vdW-DF2 run on TiTaPt₂Al₄ [Pmm2], neutral platinum vacancy defect (VPt) (next to 6 Al, 2 Pt, 2 Ta and 2 Ti), 32-atom host supercell finished: density of electronic states g(E) within roughly 0.4 eV on either side of the Fermi level = 0.684 states/eV per atom